First-principles data

Formula & System & Functional & Remark & Result \\
\hline
Si at the bcc W Σ19(116)[1-10] STGB & substitutional at W site, 3.23 solute atoms/nm² & PBEsol + Landauer transport & the same calculation in r2SCAN missed its lab check on pure metals' clean boundaries; the functionals differ widely on the added resistance; may not be converged & ΔRA relative to the clean boundary 0.16 fΩ m²; specific resistance (resistance × area) 1.34 fΩ m²; mean electron reflection probability 56.2 %; Landauer conductance per unit cross-sectional area 0.4198 ×10¹⁵ S/m² \\
amorphous ternary oxide containing indium and gallium in a mole ratio of 1 to 1 & O atom (bonded to 3 In and 1 Ga; 3.20 Å from the defect) at an O vacancy holding one H (charge +1; as H on metal; the missing O was bonded to 1 In and 2 Ga; nearest metals Ga at 1.6 Å, In at 2.2 Å, Ga at 2.8 Å, In at 3.4 Å and Ga at 3.6 Å) & r2SCAN & not checked against measurements; a learned potential made the glass; includes a lasting rearrangement of the glass; without the cell's charged background, about 0.2 eV higher per unit of positive charge; with the core hole its sign may differ & O 1s BE shift (initial state only) vs. mean O BE of the defect-free film 0.50 eV; initial-state contribution to the O 1s binding energy shift, referenced to the same atom with no defect present 0.13 eV \\